Cu_Zn[0] (site 1 of 3) in Y₂Cu₃Zn₄Al (P-4m2) (40 atoms per supercell, pure elements as reference) was studied in r2SCAN+SOC (remark: doubtful: it includes the strain energy of another functional's geometry), where its formation enthalpy equals 0.43 eV.
Cu substituting for Ni (site 2 of 3) in Ni5Al (Cmmm) (1 in 30) was studied in HSE06 (remark: doubtful: the cells may be in different spin or electronic states, so their differences needn't come from the stated change), where its average DOS within approximately ±0.4 eV of the Fermi level equals 0.271 states/eV per atom, its DOS spin polarization near EF equals -13.92 %, its total spin moment ms of the cell equals 17.59 Bohr magnetons and its largest single-site spin moment (m_max) equals 0.876 Bohr magnetons.
ZrPdAg (P6₃/mmc) was studied in HSE12s, where its average DOS within approximately ±0.2 eV of the Fermi level equals 0.603 states/eV per atom.
Within HSE06, the (110) surface of RhNiCuGa (F-43m) (film thickness 10.2 Å) (remark: doubtful: it includes the strain energy of another functional's geometry) is found to have a surface energy γ of 1.81 J/m2.
The (110) surface of MoCu (P4/mmm) (9.1 Å film) was studied in optB86b-vdW, where its average DOS within approximately ±0.2 eV of the Fermi level equals 1.190 states/eV per atom.
Ga₅AlN₂P₄ (Cm) was studied in SG4, where its computed largest eigenvalue gap in the neighborhood of the Fermi level equals 0.270 eV and its computed energy gap between occupied and unoccupied states equals 0.270 eV.
S_N (site 1 of 2) in In₄N₂PAs (P1) (1 out of 8) was studied in r²SCAN, where its lattice parameter a equals 3.940 Å, its b-axis lattice constant equals 6.821 Å, its length of lattice vector c equals 6.848 Å, its ⟨d⟩ from the doped site to its 4 NNs equals 2.689 Å and its per-atom volume change ΔV/V0 equals 3.591 %.
Ge_Ga in GaI₂ (C2/m) (1 out of 8) was studied in r2SCAN+D3(BJ) (remark: doubtful: it includes the strain energy of another functional's geometry), where its substitution energy equals 1.51 eV.
Within mBEEF, Ti₅WRu₄ (P4/mmm) (remark: doubtful: it includes the strain energy of another functional's geometry) is found to have an E_f of -0.70 eV atom⁻¹.
Within PBEsol, Se_C in Ti₃AlC (R-3m) (1 out of 7) is found to have a substitution energy of 2.89 eV.
Within HISS, the (110) surface of Co₂ZnGe (P4/mmm) (film thickness 4.0 Å) (remark: doubtful: it includes the strain energy of another functional's geometry) is found to have a surface energy γ of -0.17 J/m2.
The (100) surface of SrCo2Ga2 (I4/mmm) (4.1 Å film) was studied in HSE06 (remark: doubtful), where its DOS spin polarization near EF equals 8.57 %.
The (11-20) surface of BaMgAuAg (R3m) (film thickness 9.5 Å) was studied in r2SCAN+SOC, where its average DOS within approximately ±0.2 eV of the Fermi level equals 0.505 states/eV per atom.
The (10-10) surface of Mg₃IrGa₃Ge₂ (P-62m) (film thickness 5.9 Å) was studied in PBEsol, where its average DOS within approximately ±0.2 eV of the Fermi level equals 0.522 states/eV per atom.
Within TM, IrRh₂Zn (I-4m2) is found to have an average DOS within approximately ±0.2 eV of the Fermi level of 0.680 states/eV per atom and a Fermi velocity averaged over the Fermi surface of 3.615 10⁵ m/s.
Cs₂CoSe₂F (P-3m1) was studied in HSE06, where its lattice parameter a equals 3.812 Å, its length of lattice vector c equals 11.65 Å, its theoretical density equals 5.684 g/cm3, its average distance from each atom to its closest neighbor equals 2.708 Å and its mean interatomic distance between selenium and its 3 nearest neighbouring atoms equals 2.487 Å.
Within PBEsol, LaAuSi (P-6m2) is found to have a lowest q = 0 optical phonon frequency ν_opt (minus sign if imaginary) of 67.53 cm^-1.
The (10-10) surface of Mg₃PtGa₃Ge₂ (P-62m) (film thickness 5.8 Å) was studied in BEEF-vdW, where its average DOS within approximately ±0.2 eV of the Fermi level equals 0.362 states/eV per atom.
The (11-20) surface of CaMn₂Sb₂ (P-3m1) (film thickness 4.2 Å) was studied in PBEsol (remark: not the ground state), where its net magnetization equals 1.53 μB per atom.
Sb substituting for Pb (site 3 of 4) in Pb4SnSe2Te3 (Fmm2) (1 in 12) was studied in r²SCAN (remark: doubtful: the k-mesh, or the interpolation on it, may be too coarse), where its lattice parameter a equals 6.331 Å, its b-axis lattice constant equals 6.396 Å and its ⟨d⟩ from the doped site to its 6 NNs equals 3.061 Å.
The (010) surface of Li2PbO3 (C2/c) (9.3 Å film) was studied in PBEsol, where its computed Eg^dir equals 1.270 eV.
The (110) surface of ordered AlP₀.₅As₀.₅ (I-42d) (film thickness 3.9 Å) was studied in HISS, where its IP equals 6.67 eV.
Within PBEsol, Zr_Nb in ScGeNbO₆ (P4₂nm) (1 out of 4) is found to have a computed largest eigenvalue gap in the neighborhood of the Fermi level of 2.164 eV and a computed energy gap between occupied and unoccupied states of 0.000 eV.
The (100) surface of YNiZnSi₂ (I-4m2) (film thickness 3.9 Å) was studied in LDA, where its WF equals 3.74 eV.